Computed values

compound & space group & system & theory & remark & result & measured \\
\hline
BaAl$_2$O$_4$ & No. 182 & +1.8% shear deformation between [1-100] and [0001] & DD-PBE0 & - & calculated minimum direct band gap 7.452 eV & unstrained BaAl2O4 (P63): band gap 5.8 eV (approximate) \\
TaAlW$_6$ & No. 123 & - & r2SCAN meta-GGA & - & 300 K lattice-scattering resistivity in the basal plane 30.13 μΩ·cm; ρ$_c$ (phonon-limited, 300 K) 26.93 μΩ·cm; dimensionless electron–phonon coupling λ$_{el}$-ph 0.601; electronic mean free path ℓ at 300 K 4.754 nm & - \\
CdMg5S5Se & P3m1 & - & r2SCAN meta-GGA & - & calculated electronic band gap 2.80 eV & - \\
Ca$_2$Rh & No. 225 & - & mBEEF & - & atomic volume 28.4 Å^3/atom & - \\
InAl$_2$N$_3$ & No. 9 & - & PET-OMat-S (machine-learned potential) & - & atomic volume 12.2 Å^3/atom & - \\
W$_2$TaVC$_2$ & No. 8 & - & MS-PBEl & - & density of states N(E) averaged over approximately E$_F$ ± 0.2 eV 0.575 states/eV per atom & - \\
HfSnS$_4$ & No. 10 & - & GW (G0W0@r2SCAN) & - & calculated electronic band gap 1.00 eV & - \\
Ga$_7$As$_6$Bi & No. 119 & - & PET-MAD-S 1.6+D3(BJ) (machine-learned potential) & without LO-TO splitting & highest optical phonon frequency at Γ 277 cm⁻¹ & - \\
CaNiAlSi$_2$ & No. 119 & same cell size and shape as CaPdAlSi$_2$ & HSE06 hybrid DFT & - & density of states N(E) averaged over approximately E$_F$ ± 0.2 eV 0.201 states/eV per atom & - \\
In$_2$AlP$_2$Sb & No. 164 & - & r2SCAN meta-GGA & - & heat of formation -0.13 eV atom⁻¹ & - \\
YMnRuGe$_2$ & No. 22 & - & HSE12 & - & density of states N(E) averaged over approximately E$_F$ ± 0.4 eV 0.272 states/eV per atom; spin polarization ratio near the Fermi energy -3.37 %; largest on-site spin moment 4.087 μ_B & - \\
Gd$_3$CuAg$_2$O$_6$ & No. 12 & - & DFT (PBEsol) & - & heat of formation -2.26 eV atom⁻¹ & - \\